Computed values

Task: estimate the r2SCAN+rVV10 result for a surface Mo atom (bonded to 10 Mo, and to 2 C and N of the adsorbate; level with the adsorbate-free surface's top heavy atom) beside the adsorbed product of the step aniline → NHPh* + H* (aniline dissociates at a bond to H) on pristine molybdenum (110) substrate (coverage 0.89 per nm²) (remark: the product may have lower forms).
Answer: shortest bond length Mo-Mo 2.66 Å, longest bond length Mo-Mo 3.22 Å, shortest bond length Mo-C (to the adsorbate) 2.18 Å, longest bond length Mo-C (to the adsorbate) 2.53 Å and bond length Mo-N (to the adsorbate) 2.23 Å